DFT results

Compound & Case & Theory & Remark & Result \\
\hline
reaction W(N(CH3)2)2* + O* → W(CH3NCH2)(N(CH3)2)* + OH* on W(110) & - & r2SCAN+rVV10//rev-vdW-DF2 & this method puts whole depositions too far uphill & ΔE$_{rxn}$ (species adsorbed separately) 0.49 eV \\
a-Si$_3$N$_4$ surface bearing 4.3 NH$_2$ groups and 4.3 NH groups per nm² & reaction RuCpEt(CO)2 → Ru(C5H5)Et(CO)* + CO (RuCpEt(CO)2 = dicarbonyl(cyclopentadienyl)(ethyl)ruthenium) at a full inhibitor layer of acetic acid (bound by AcOH + NH2* → C2H3O2* + NH3; 4.3 per nm²), less one molecule per cell,, A = 1.16 nm² per cell & rev-vdW-DF2//r2SCAN+rVV10 & not checked against measurements; its edge-sharing tetrahedra may be unusually reactive; one patch of a glass that a learned potential made; the separated products may be too high; the slab has a lower form & energy of the separated products relative to the separated reactants 1.40 eV \\
the reaction Mo((CH3)3CN)2(N(CH3)2)2* → Mo((CH3)3CN)2(N(CH3)2)* + N(CH3)2* on Mo(110) & - & r2SCAN+rVV10//rev-vdW-DF2 & this method puts whole depositions too far uphill & ΔE$_{rxn}$ (species adsorbed separately) -1.15 eV \\
clean Ru(0001) surface & reaction HfCp2Cl2 → C10H9Cl2Hf* + H* (by C-H scission; HfCp2Cl2 = dichlorobis(cyclopentadienyl)hafnium) at a full inhibitor layer of butanethiol (bound by BuSH → C4H9S* + ½ H2; 5.7 per nm²), less one molecule per cell,, A = 1.57 nm² per cell & rev-vdW-DF2//r2SCAN+rVV10 & not checked against measurements & reaction energy from the separated reactants to the adsorbed products 0.85 eV \\
reaction Rh(acac)(cod)* → Rh(CH3C(O)CHC(CH2)O)(cod)* + H* on Rh(211) & acac: acetylacetonate, cod: 1,5-cyclooctadiene & rev-vdW-DF2 & this method puts whole depositions too far uphill & ΔE$_{rxn}$ (species adsorbed separately) -1.09 eV \\
the reaction C2H5* → C2H4* + H* on Al/Ni-terminated NiAl(110) precovered with 4.3 CN per nm² & 0.94 nm² cell & rev-vdW-DF2 & not checked against measurements; the search may have missed a lower arrangement of the layer & ΔE$_{rxn}$ (species adsorbed separately) 0.13 eV \\
the reaction SiBr4* → SiBr3* + Br* on Si-terminated TaSi2(10-12) & - & rev-vdW-DF2 & not checked against measurements & ΔE$_{rxn}$ (species adsorbed separately) -1.41 eV \\
wz-CoO(0001) with 5.7 bridging OH nm⁻², as a model of the native oxide on cobalt & reaction O-H* + Ru(EtCp)2 → O-Ru(EtCp)* + EtCpH (Ru(EtCp)2 = bis(ethylcyclopentadienyl)ruthenium) at a full inhibitor layer of acetylacetone (enol) (bound by Hacac + OH* → C5H7O2* + H2O; 2.8 per nm²), A = 1.40 nm² per cell & rev-vdW-DF2//r2SCAN+rVV10 & not checked against measurements; other bonds change too; this method nearly closes the oxide's gap & reaction energy from the separated reactants to the adsorbed products 2.67 eV; energy of the separated products relative to the separated reactants 2.34 eV \\